First-principles data

gas-phase dissociative ionization e⁻ + Zr(OMe)4 → Zr(OMe)3 + OCH3⁺ (rearranged) + 2 e⁻ by CCSD(T)//ωB97X-D3(BJ) (remark: not checked against measurements) -> thermochemical threshold Eth(0 K) 12.07 eV
adsorbate-free Al(111) surface, ordered monolayer of the alcohol C12H26O (R-OH → RO* + ½ H2, R = dodecyl), 3.63 molecules per nm², 1 per cell by r2SCAN+rVV10 on rev-vdW-DF2 geometries (remark: not checked against measurements) -> φ (uncoated substrate) 4.17 eV
amorphous oxide with a metal composition of In:Ga:Zn = 10:1:1, In atom (bonded to 6 O; to 5 O without the defect; 3.04 Å from the defect) at an O vacancy with one H 3.1 Å away (charge -1; as H on metal; the missing O was bonded to 4 In; the metals nearest to the vacant site are In at 1.7 Å, In at 1.9 Å, In at 2.2 Å, In at 3.1 Å and In at 3.7 Å) by DFT (r2SCAN) (remark: such values missed their lab check, which had only other elements; a learned potential made the glass; it may ionize in a larger cell; metals trap two of the electrons, and in HSE06 such forms are almost never as stable as charge +1) -> quadrupole coupling constant C_Q of ¹¹⁵In -271 MHz, EFG asymmetry parameter η 0.67
gas-phase ligand exchange Ni(acac)2 + SiH3N(CH3)2 → Ni(N(CH3)2)(acac) + SiH3OC(CH3)(CHC(CH3)(O)), acac: acetylacetonate by ωB97X-D3(BJ) (remark: a ground state's spin is unsure) -> entropy of the transition state of step 1 in the 2-step triplet path relative to the isolated reactants at 298 K and 1 bar -227.1 J/(mol K), zero-point term in the enthalpy of activation of step 1 of 2 on the triplet pathway, referenced to separated reactants 8.1 kJ mol⁻¹
gallium phosphide, substitutional Hf on the Ga site, charge 0, spin 1/2, about D2 symmetry by DD-PBE0 on HSE06 geometries -> sum of Ga atomic spin populations 0.20 electrons, sum of Hf atomic spin populations 0.52 electrons, sum of P atomic spin populations 0.27 electrons
a-GaZnO (Ga:Zn = 1:2), Ga atom (neighbours O at 1.80, 1.86 and 1.89 Å; H at 1.61 Å; nearest metal Zn at 2.52 Å; 1.61 Å from the defect) at an O vacancy holding one H (charge +1; as H on metal; the missing O was bonded to 2 Ga and 1 Zn; nearest metals Ga at 2.1 Å, Zn at 2.3 Å, Ga at 2.4 Å, Ga at 3.0 Å and Zn at 3.2 Å) by LAK ΔSCF on r2SCAN geometries (remark: not checked against measurements; a learned potential made the glass; includes a lasting rearrangement of the glass; without the cell's charged background, about 0.2 eV higher per unit of positive charge) -> Ga 2p chemical shift in binding energy, referenced to the average of all Ga sites in the defect-free film 0.11 eV
4H-SiC [P63mc], Si on C's site next to interstitial F, 4H polytype, charge 0, spin 1/2, on the hexagonal site of C, about Cs symmetry, nucleus: Si with 1 F at 1.90 Å and 4 Si at 2.18 to 2.24 Å, part of the defect and with the most spin by hybrid DFT (HSE06) (remark: this charge is never the stable one; the isotropic part lacks core polarization) -> smallest-magnitude principal value of the ²⁹Si hyperfine tensor 17.0 MHz, intermediate-magnitude principal value of the ²⁹Si hyperfine tensor 19.4 MHz, ²⁹Si HF tensor principal value Aii (largest in magnitude) -83.7 MHz
amorphous oxide with a metal composition of In:Ga:Zn = 4:1:1, O atom (neighbours In at 2.04 Å (which has 5 O), In at 2.10 Å (5 O), In at 2.11 Å (5 O), In at 2.44 Å (7 O)), defect-free, quenched sample 7, rearranged to a lower form, 1 eV broadening, energy scale calibrated to ZnO's measured peak by LAK with a full core hole on r2SCAN geometries (remark: not checked against measurements; a learned potential made the glass) -> O K-edge absorption cross section at the 1st of 2 peaks 1.05 Mb, O K-edge XAS intensity at the top of peak 2 of 2 (as a cross section) 0.77 Mb
BH3 on Ru(10-15) with 2.4 Me-amd nm⁻² preadsorbed, 1.69 nm² cell, Me-amd: N,N'-dimethylacetamidinate by RPBE//rev-vdW-DF2 (remark: the same calculation in rev-vdW-DF2 missed its lab check on clean surfaces) -> adsorption energy ΔE_ads (exothermic negative) -1.90 eV
carbon substituting for oxygen near the interface of amorphous SiO2 on amorphous InGaZnO4, 2.2 Å into the amorphous InGaZnO4 from interface 2 by DFT (r2SCAN) (remark: one site in one model; shallow levels aren't counted; includes a wider rearrangement of the stack) -> stable charge q between the valence and conduction band edges of a-InGaZnO4 6 e
aqueous conversion of [Co(SO4)(OH)(H2O)4] (octahedral, singlet, ligand bound by 1 sulfuryl O) to [Co(SO4)(OH)(H2O)3] (octahedral, singlet, ligand bound by 2 sulfuryl O), balanced by liquid water; ligand, in any protonation state: sulfate by PBE0-D3(BJ)/SMD//B3LYP-D4 with no outer waters (remark: not checked against measurements) -> standard Gibbs energy change at 25 °C 8.6 kJ mol⁻¹
dimerized Si(100)-(2×1) with one NH2 at the same end of every dimer in the row and one H at the opposite end, etch step (*Si)2(*SiH)Si(NH2) + HF(g) + H2O(g) → (*Si)2SiF(NH2) + *SiH2 + H2O(g) (HF breaking the Si-Si dimer bond, with H2O as the proton's relay), 1.18 nm² cell by transition-state theory on r2SCAN+rVV10 (remark: this method missed its lab check on barriers) -> log10(k/s⁻¹) for barrier crossing from the adsorbed state at 25 °C -20.1, log10(k/s⁻¹) for barrier crossing from the adsorbed state at 250 °C -5.9